Task: estimate the LAK on r²SCAN geometries result for a Zn atom (bonded to 4 O; 3.82 Å from the defect) at an O vacancy holding two H (charge 0; as two H on metals; the missing O was bonded to 1 Ga and 3 Zn; nearest metals Ga at 1.8 Å, Zn at 2.0 Å, Zn at 2.7 Å, Zn at 2.8 Å and Zn at 3.1 Å) in Ga-Zn-O in the amorphous phase (Ga:Zn at. ratio 1:5) (remark: such values missed their lab check; a learned potential made the glass).
Answer: ⁶⁷Zn quadrupolar coupling constant C_Q 25.2 MHz